Calculated properties

We ran binary-encounter-Bethe (BEB) theory on G0W0 levels//ωB97X-D3(BJ) on gaseous HfCp(NH2)2 (name: diamido(cyclopentadienyl)hafnium) (remark: not checked against measurements) and found that its 8 eV total electron ionisation (EI) cross-section is 0.691 Å², its 10 eV total electron ionisation (EI) cross-section is 1.73 Å², its 12 eV total electron ionisation (EI) cross-section is 3.38 Å², its 15 eV total electron ionisation (EI) cross-section is 6.28 Å², its 20 eV total electron ionisation (EI) cross-section is 11.3 Å² and its 30 eV total electron ionisation (EI) cross-section is 18.0 Å². When gaseous W(CO)5(PMe3) (name: pentacarbonyl(trimethylphosphine)tungsten) is calculated with binary-encounter-Bethe (BEB) theory on Hartree-Fock orbitals with an ωB97M-V threshold (remark: not checked against measurements), the 8 eV total electron ionisation (EI) cross-section is 0.292 Å², the 10 eV total electron ionisation (EI) cross-section is 1.63 Å², the 12 eV total electron ionisation (EI) cross-section is 2.93 Å², the 15 eV total electron ionisation (EI) cross-section is 4.90 Å², the 20 eV total electron ionisation (EI) cross-section is 9.81 Å² and the 30 eV total electron ionisation (EI) cross-section is 19.1 Å². We ran binary-encounter-Bethe (BEB) theory on G0W0 levels//ωB97X-D3(BJ) on gaseous Rh(cod) (name: (1,5-cyclooctadiene)rhodium) (remark: not checked against measurements) and found that its 8 eV total electron ionisation (EI) cross-section is 0.586 Å², its 10 eV total electron ionisation (EI) cross-section is 2.18 Å², its 12 eV total electron ionisation (EI) cross-section is 4.20 Å², its 15 eV total electron ionisation (EI) cross-section is 8.10 Å², its 20 eV total electron ionisation (EI) cross-section is 14.7 Å² and its 30 eV total electron ionisation (EI) cross-section is 23.7 Å². When gaseous RhCp(CO)(OH2) (name: aqua(carbonyl)(cyclopentadienyl)rhodium) is calculated with binary-encounter-Bethe (BEB) theory on G0W0 levels//ωB97X-D3(BJ) (remark: not checked against measurements), the 8 eV total electron ionisation (EI) cross-section is 0.478 Å², the 10 eV total electron ionisation (EI) cross-section is 1.77 Å², the 12 eV total electron ionisation (EI) cross-section is 3.42 Å², the 15 eV total electron ionisation (EI) cross-section is 6.14 Å², the 20 eV total electron ionisation (EI) cross-section is 11.3 Å² and the 30 eV total electron ionisation (EI) cross-section is 18.7 Å². When gaseous V(NH2)3 (name: triamidovanadium) is calculated with binary-encounter-Bethe (BEB) theory on Hartree-Fock orbitals with an ωB97M-V threshold (remark: not checked against measurements), the 8 eV total electron ionisation (EI) cross-section is 0.0203 Å² and the 10 eV total electron ionisation (EI) cross-section is 0.159 Å². We ran binary-encounter-Bethe (BEB) theory on G0W0 levels//ωB97X-D3(BJ) on gaseous Co(CO)(NO)(thf) (name: carbonyl(nitrosyl)(tetrahydrofuran)cobalt) (remark: not checked against measurements; spin-contaminated) and found that its 8 eV total electron ionisation (EI) cross-section is 0.156 Å², its 10 eV total electron ionisation (EI) cross-section is 0.820 Å², its 12 eV total electron ionisation (EI) cross-section is 1.56 Å², its 15 eV total electron ionisation (EI) cross-section is 3.07 Å², its 20 eV total electron ionisation (EI) cross-section is 7.24 Å² and its 30 eV total electron ionisation (EI) cross-section is 14.2 Å². We ran binary-encounter-Bethe (BEB) theory on G0W0 levels//ωB97X-D3(BJ) on gaseous CoCp(thf) (name: (cyclopentadienyl)(tetrahydrofuran)cobalt) (remark: not checked against measurements) and found that its 8 eV total electron ionisation (EI) cross-section is 0.775 Å², its 10 eV total electron ionisation (EI) cross-section is 2.05 Å², its 12 eV total electron ionisation (EI) cross-section is 3.29 Å², its 15 eV total electron ionisation (EI) cross-section is 6.38 Å², its 20 eV total electron ionisation (EI) cross-section is 12.3 Å² and its 30 eV total electron ionisation (EI) cross-section is 21.3 Å². We ran binary-encounter-Bethe (BEB) theory on Hartree-Fock orbitals with an ωB97M-V threshold on gaseous CoCp(CO)(SMe2) (name: carbonyl(cyclopentadienyl)(dimethyl sulfide)cobalt) (remark: not checked against measurements; its ionization threshold is unsure; a ground state's spin is unsure) and found that its 8 eV total electron ionisation (EI) cross-section is 0.462 Å², its 10 eV total electron ionisation (EI) cross-section is 1.13 Å², its 12 eV total electron ionisation (EI) cross-section is 2.09 Å², its 15 eV total electron ionisation (EI) cross-section is 3.87 Å², its 20 eV total electron ionisation (EI) cross-section is 8.32 Å² and its 30 eV total electron ionisation (EI) cross-section is 15.9 Å². When gaseous Sb(SH)2 (name: bis(sulfanyl)antimony) is calculated with binary-encounter-Bethe (BEB) theory on G0W0 levels//ωB97X-D3(BJ) (remark: not checked against measurements), the 8 eV total electron ionisation (EI) cross-section is 0.0898 Å², the 10 eV total electron ionisation (EI) cross-section is 0.549 Å², the 12 eV total electron ionisation (EI) cross-section is 1.86 Å², the 15 eV total electron ionisation (EI) cross-section is 4.25 Å², the 20 eV total electron ionisation (EI) cross-section is 7.74 Å² and the 30 eV total electron ionisation (EI) cross-section is 11.8 Å². When gaseous MoO(NH2) (name: amidooxomolybdenum) is calculated with binary-encounter-Bethe (BEB) theory on G0W0 levels//ωB97X-D3(BJ) (remark: not checked against measurements), the 8 eV total electron ionisation (EI) cross-section is 0.0250 Å², the 10 eV total electron ionisation (EI) cross-section is 0.427 Å², the 12 eV total electron ionisation (EI) cross-section is 1.06 Å², the 15 eV total electron ionisation (EI) cross-section is 2.41 Å², the 20 eV total electron ionisation (EI) cross-section is 4.57 Å² and the 30 eV total electron ionisation (EI) cross-section is 7.33 Å². We ran binary-encounter-Bethe (BEB) theory on G0W0 levels//ωB97X-D3(BJ) on gaseous Ru(CO)(N2) (name: carbonyl(dinitrogen)ruthenium) (remark: not checked against measurements) and found that its 8 eV total electron ionisation (EI) cross-section is 0.116 Å², its 10 eV total electron ionisation (EI) cross-section is 1.14 Å², its 12 eV total electron ionisation (EI) cross-section is 2.25 Å², its 15 eV total electron ionisation (EI) cross-section is 3.66 Å², its 20 eV total electron ionisation (EI) cross-section is 6.18 Å² and its 30 eV total electron ionisation (EI) cross-section is 9.88 Å². When gaseous Zr(MeCp)2(OMe) (name: methoxobis(methylcyclopentadienyl)zirconium) is calculated with binary-encounter-Bethe (BEB) theory on G0W0 levels//ωB97X-D3(BJ) (remark: not checked against measurements), the 8 eV total electron ionisation (EI) cross-section is 0.708 Å², the 10 eV total electron ionisation (EI) cross-section is 2.28 Å², the 12 eV total electron ionisation (EI) cross-section is 4.50 Å², the 15 eV total electron ionisation (EI) cross-section is 8.98 Å², the 20 eV total electron ionisation (EI) cross-section is 17.8 Å² and the 30 eV total electron ionisation (EI) cross-section is 30.1 Å². When gaseous Zn(iPr) (name: isopropylzinc) is calculated with binary-encounter-Bethe (BEB) theory on G0W0 levels//ωB97X-D3(BJ) (remark: not checked against measurements), the 8 eV total electron ionisation (EI) cross-section is 0.196 Å², the 10 eV total electron ionisation (EI) cross-section is 0.636 Å², the 12 eV total electron ionisation (EI) cross-section is 1.25 Å², the 15 eV total electron ionisation (EI) cross-section is 2.61 Å², the 20 eV total electron ionisation (EI) cross-section is 5.27 Å² and the 30 eV total electron ionisation (EI) cross-section is 9.00 Å². We ran binary-encounter-Bethe (BEB) theory on G0W0 levels//ωB97X-D3(BJ) on gaseous Y(NH2) (name: amidoyttrium) (remark: not checked against measurements) and found that its 8 eV total electron ionisation (EI) cross-section is 1.80 Å², its 10 eV total electron ionisation (EI) cross-section is 3.27 Å², its 12 eV total electron ionisation (EI) cross-section is 4.55 Å², its 15 eV total electron ionisation (EI) cross-section is 6.04 Å², its 20 eV total electron ionisation (EI) cross-section is 7.74 Å² and its 30 eV total electron ionisation (EI) cross-section is 9.23 Å². We ran binary-encounter-Bethe (BEB) theory on G0W0 levels//ωB97X-D3(BJ) on gaseous Fe(CO)3(SMe2) (name: tricarbonyl(dimethyl sulfide)iron) (remark: not checked against measurements; a ground state's spin is unsure) and found that its 8 eV total electron ionisation (EI) cross-section is 0.204 Å², its 10 eV total electron ionisation (EI) cross-section is 0.889 Å², its 12 eV total electron ionisation (EI) cross-section is 1.69 Å², its 15 eV total electron ionisation (EI) cross-section is 3.15 Å², its 20 eV total electron ionisation (EI) cross-section is 7.70 Å² and its 30 eV total electron ionisation (EI) cross-section is 14.9 Å². We ran binary-encounter-Bethe (BEB) theory on G0W0 levels//ωB97X-D3(BJ) on gaseous Si(OtBu) (name: (tert-butoxo)silicon) (remark: not checked against measurements) and found that its 8 eV total electron ionisation (EI) cross-section is 0.398 Å², its 10 eV total electron ionisation (EI) cross-section is 0.888 Å², its 12 eV total electron ionisation (EI) cross-section is 1.48 Å², its 15 eV total electron ionisation (EI) cross-section is 3.14 Å², its 20 eV total electron ionisation (EI) cross-section is 6.87 Å² and its 30 eV total electron ionisation (EI) cross-section is 12.1 Å². When gaseous Nb(NtBu)(OH) (name: (tert-butylimido)(hydroxo)niobium) is calculated with binary-encounter-Bethe (BEB) theory on G0W0 levels//ωB97X-D3(BJ) (remark: not checked against measurements; a ground state's spin is unsure), the 8 eV total electron ionisation (EI) cross-section is 0.382 Å², the 10 eV total electron ionisation (EI) cross-section is 1.23 Å², the 12 eV total electron ionisation (EI) cross-section is 2.35 Å², the 15 eV total electron ionisation (EI) cross-section is 5.07 Å², the 20 eV total electron ionisation (EI) cross-section is 10.1 Å² and the 30 eV total electron ionisation (EI) cross-section is 16.6 Å². We ran binary-encounter-Bethe (BEB) theory on G0W0 levels//ωB97X-D3(BJ) on gaseous MoCp2(OMe) (name: bis(cyclopentadienyl)(methoxo)molybdenum) (remark: not checked against measurements) and found that its 8 eV total electron ionisation (EI) cross-section is 0.845 Å², its 10 eV total electron ionisation (EI) cross-section is 2.32 Å², its 12 eV total electron ionisation (EI) cross-section is 4.62 Å², its 15 eV total electron ionisation (EI) cross-section is 8.71 Å², its 20 eV total electron ionisation (EI) cross-section is 16.3 Å² and its 30 eV total electron ionisation (EI) cross-section is 27.1 Å². When gaseous Ta(OMe)4 (name: tetramethoxotantalum) is calculated with binary-encounter-Bethe (BEB) theory on G0W0 levels//ωB97X-D3(BJ) (remark: not checked against measurements), the 8 eV total electron ionisation (EI) cross-section is 0.241 Å², the 10 eV total electron ionisation (EI) cross-section is 0.552 Å², the 12 eV total electron ionisation (EI) cross-section is 1.58 Å², the 15 eV total electron ionisation (EI) cross-section is 3.84 Å², the 20 eV total electron ionisation (EI) cross-section is 9.08 Å² and the 30 eV total electron ionisation (EI) cross-section is 16.7 Å². We ran binary-encounter-Bethe (BEB) theory on G0W0 levels//ωB97X-D3(BJ) on gaseous Mo(OEt) (name: ethoxomolybdenum) (remark: not checked against measurements) and found that its 8 eV total electron ionisation (EI) cross-section is 0.147 Å², its 10 eV total electron ionisation (EI) cross-section is 1.03 Å², its 12 eV total electron ionisation (EI) cross-section is 2.22 Å², its 15 eV total electron ionisation (EI) cross-section is 4.12 Å², its 20 eV total electron ionisation (EI) cross-section is 7.27 Å² and its 30 eV total electron ionisation (EI) cross-section is 11.3 Å². We ran binary-encounter-Bethe (BEB) theory on G0W0 levels//ωB97X-D3(BJ) on gaseous InH2(AsH3) (name: (arsine)dihydridoindium) (remark: not checked against measurements) and found that its 8 eV total electron ionisation (EI) cross-section is 0.313 Å², its 10 eV total electron ionisation (EI) cross-section is 0.819 Å², its 12 eV total electron ionisation (EI) cross-section is 1.74 Å², its 15 eV total electron ionisation (EI) cross-section is 3.31 Å², its 20 eV total electron ionisation (EI) cross-section is 5.94 Å² and its 30 eV total electron ionisation (EI) cross-section is 9.09 Å². When gaseous Cr(PF3)3 (name: tris(trifluorophosphine)chromium) is calculated with binary-encounter-Bethe (BEB) theory on G0W0 levels//ωB97X-D3(BJ) (remark: not checked against measurements; a ground state's spin is unsure), the 8 eV total electron ionisation (EI) cross-section is 0.165 Å², the 10 eV total electron ionisation (EI) cross-section is 0.699 Å², the 12 eV total electron ionisation (EI) cross-section is 1.28 Å², the 15 eV total electron ionisation (EI) cross-section is 2.34 Å², the 20 eV total electron ionisation (EI) cross-section is 5.19 Å² and the 30 eV total electron ionisation (EI) cross-section is 11.7 Å². We ran binary-encounter-Bethe (BEB) theory on G0W0 levels//ωB97X-D3(BJ) on gaseous Sb(OEt) (name: ethoxoantimony) (remark: not checked against measurements) and found that its 8 eV total electron ionisation (EI) cross-section is 0.0106 Å², its 10 eV total electron ionisation (EI) cross-section is 0.576 Å², its 12 eV total electron ionisation (EI) cross-section is 1.36 Å², its 15 eV total electron ionisation (EI) cross-section is 2.81 Å², its 20 eV total electron ionisation (EI) cross-section is 5.58 Å² and its 30 eV total electron ionisation (EI) cross-section is 9.33 Å². When gaseous Ge(Me-amd)2 (name: bis(N,N'-dimethylacetamidinato)germanium) is calculated with binary-encounter-Bethe (BEB) theory on G0W0 levels//ωB97X-D3(BJ) (remark: not checked against measurements), the 8 eV total electron ionisation (EI) cross-section is 0.332 Å², the 10 eV total electron ionisation (EI) cross-section is 1.76 Å², the 12 eV total electron ionisation (EI) cross-section is 3.64 Å², the 15 eV total electron ionisation (EI) cross-section is 7.27 Å², the 20 eV total electron ionisation (EI) cross-section is 15.3 Å² and the 30 eV total electron ionisation (EI) cross-section is 26.5 Å².